Computed values

gaseous Sm(C2H12B2N)3 (C2H12B2N has SMILES [BH3-][N+]([BH3-])(C)C), from the crystal with space group P21/c, 4 formula units per primitive cell; rev-vdW-DF2; dipole moment: 0.03 D
gaseous Hf(CH3)(NH2)Cp2; ωB97X-D3(BJ); dipole moment: 1.61 D
free pair of neutral helium and copper atoms, lowest electronic state found, positive if the Cu end is positive; scalar-relativistic r2SCAN; net electric dipole at a pair distance of 0.25 Å: -0.70 D; net electric dipole at a pair distance of 0.3 Å: -0.77 D; net electric dipole at a pair distance of 0.35 Å: -0.84 D; net electric dipole at a pair distance of 0.4 Å: -0.91 D; net electric dipole at a pair distance of 0.45 Å: -0.99 D; net electric dipole at a pair distance of 0.5 Å: -1.10 D
gaseous Pt(acac)2, acac: acetylacetonate; ωB97X-D3(BJ); dipole moment: 0.00 D
gaseous GeCl2(NEtMe), name: dichloro(ethylmethylamido)germanium; ωB97M-V without VV10//ωB97X-D3(BJ); dipole moment: 3.66 D
gaseous Ti(NMe2)3(SMe); PBE0-D3(BJ); dipole moment: 2.53 D; HOMO level: -5.93 eV; theoretical E_LUMO − E_HOMO: 5.08 eV; E_ZPVE: 746.0 kJ/mol; standard absolute molar entropy, 298 K: 597 J/(mol K); wavenumber of the strongest IR-active mode in the harmonic approximation: 2976 1/cm
free pair of neutral sodium and scandium atoms, lowest electronic state found, positive if the Sc end is positive; scalar-relativistic r2SCAN; net electric dipole at a pair distance of 2.6 Å: -2.32 D; net electric dipole at a pair distance of 2.8 Å: -1.54 D
free pair of neutral selenium and tungsten atoms, lowest electronic state found, positive if the W end is positive; scalar-relativistic r2SCAN; net electric dipole at a pair distance of 0.35 Å: 1.96 D; net electric dipole at a pair distance of 0.4 Å: 0.78 D; net electric dipole at a pair distance of 0.45 Å: 1.90 D; net electric dipole at a pair distance of 0.5 Å: -2.74 D; net electric dipole at a pair distance of 0.6 Å: -3.56 D; net electric dipole at a pair distance of 0.7 Å: -3.28 D
gaseous V(vinyl)Cl3; PBE0-D3(BJ); dipole moment: 2.24 D; HOMO level: -7.67 eV; theoretical E_LUMO − E_HOMO: 3.51 eV; E_ZPVE: 119.0 kJ/mol; standard absolute molar entropy, 298 K: 407 J/(mol K); wavenumber of the strongest IR-active mode in the harmonic approximation: 523 1/cm
free pair of neutral iron and indium atoms, lowest electronic state found, positive if the In end is positive; scalar-relativistic r2SCAN; net electric dipole at a pair distance of 0.7 Å: 1.48 D; net electric dipole at a pair distance of 0.8 Å: 1.99 D; net electric dipole at a pair distance of 0.9 Å: 1.73 D; net electric dipole at a pair distance of 1 Å: -0.29 D; net electric dipole at a pair distance of 1.1 Å: -0.76 D; net electric dipole at a pair distance of 1.2 Å: -1.69 D
gaseous Al(NHtBu)3; PBE0-D3(BJ); dipole moment: 0.02 D; HOMO level: -6.10 eV; theoretical E_LUMO − E_HOMO: 5.71 eV; E_ZPVE: 1092.3 kJ/mol; standard absolute molar entropy, 298 K: 623 J/(mol K); wavenumber of the strongest IR-active mode in the harmonic approximation: 1273 1/cm
gaseous CF3CH2I, name: 1,1,1-trifluoro-2-iodoethane; ωB97M-V without VV10//ωB97X-D3(BJ); dipole moment: 1.81 D
gaseous AlH2(iBu); PBE0-D3(BJ); dipole moment: 1.02 D; HOMO level: -7.48 eV; theoretical E_LUMO − E_HOMO: 6.21 eV; E_ZPVE: 351.4 kJ/mol; standard absolute molar entropy, 298 K: 355 J/(mol K); wavenumber of the strongest IR-active mode in the harmonic approximation: 1897 1/cm
gaseous cyclo[C(CHCH2)CHCHCHCHCH]; PBE0-D3(BJ); electric dipole moment: 0.19 D; HOMO energy: -6.61 eV; theoretical frontier orbital energy gap: 5.45 eV; zero-point energy, E_ZPE: 351.4 kJ/mol; S⦵ at 298 K: 340 J/(mol K)
gaseous IrHF4; PBE0-D3(BJ) (remark: spin-orbit coupling is treated only roughly; a ground state's spin is unsure); dipole moment: 0.50 D; HOMO level: -9.07 eV; theoretical E_LUMO − E_HOMO: 2.80 eV; E_ZPVE: 43.1 kJ/mol; standard absolute molar entropy, 298 K: 344 J/(mol K); wavenumber of the strongest IR-active mode in the harmonic approximation: 670 1/cm
gaseous InH2(NiPr2); PBE0-D3(BJ); dipole moment: 0.56 D; HOMO level: -5.90 eV; theoretical E_LUMO − E_HOMO: 4.72 eV; E_ZPVE: 541.6 kJ/mol; standard absolute molar entropy, 298 K: 446 J/(mol K); wavenumber of the strongest IR-active mode in the harmonic approximation: 1839 1/cm
gaseous GeN, name: germanium mononitride; ωB97M-V without VV10//ωB97X-D3(BJ); dipole moment: 3.20 D
free pair of neutral nitrogen and chlorine atoms, lowest electronic state found, positive if the Cl end is positive; scalar-relativistic r2SCAN; net electric dipole at a pair distance of 0.35 Å: -4.63 D; net electric dipole at a pair distance of 0.4 Å: -4.57 D; net electric dipole at a pair distance of 0.45 Å: -4.55 D; net electric dipole at a pair distance of 0.5 Å: -4.56 D; net electric dipole at a pair distance of 0.6 Å: -2.64 D; net electric dipole at a pair distance of 0.7 Å: -0.05 D
gaseous RhH, name: rhodium monohydride; ωB97M-V without VV10//ωB97X-D3(BJ); dipole moment: 2.57 D
gaseous Cu(OH)2, name: dihydroxocopper; ωB97M-V without VV10//ωB97X-D3(BJ); dipole moment: 0.00 D
free pair of neutral krypton and barium atoms, lowest electronic state found, positive if the Ba end is positive; scalar-relativistic r2SCAN; net electric dipole at a pair distance of 0.8 Å: 0.48 D; net electric dipole at a pair distance of 0.9 Å: 1.01 D; net electric dipole at a pair distance of 1 Å: 1.09 D; net electric dipole at a pair distance of 1.1 Å: 0.99 D; net electric dipole at a pair distance of 1.2 Å: 1.15 D; net electric dipole at a pair distance of 1.3 Å: 1.28 D
gaseous MoS3, name: molybdenum trisulfide; ωB97M-V without VV10//ωB97X-D3(BJ); dipole moment: 3.12 D
free pair of neutral argon and ruthenium atoms, lowest electronic state found, positive if the Ru end is positive; scalar-relativistic r2SCAN; net electric dipole at a pair distance of 0.6 Å: -0.04 D; net electric dipole at a pair distance of 0.7 Å: 1.66 D; net electric dipole at a pair distance of 0.8 Å: 4.08 D; net electric dipole at a pair distance of 0.9 Å: 3.39 D; net electric dipole at a pair distance of 1 Å: 0.91 D; net electric dipole at a pair distance of 1.1 Å: 0.62 D
free pair of neutral titanium and bromine atoms, lowest electronic state found, positive if the Br end is positive; scalar-relativistic r2SCAN; net electric dipole at a pair distance of 0.6 Å: 0.90 D; net electric dipole at a pair distance of 0.7 Å: 1.64 D; net electric dipole at a pair distance of 0.8 Å: 1.99 D; net electric dipole at a pair distance of 0.9 Å: 1.37 D; net electric dipole at a pair distance of 1 Å: 0.22 D; net electric dipole at a pair distance of 1.1 Å: 0.23 D